Simulation summary

At the DFT-r2SCAN level, CoSi$_2$(001)/Si$_{0.5}$Ge$_{0.5}$(001) interface with Bi substituted for Ge or Si (impurity sheet density 1.62×10¹⁴ cm⁻²) (remark: the contact is strongly strained; a lone dopant may differ; an idealized interface; this method failed its lab check) shows an energy on the Si site in the first atomic layer of CoSi$_2$ relative to the main interface site of 0.00 eV and a ΔE (substituting for Si in bulk CoSi$_2$, relative to the main interface site) of 1.79 eV.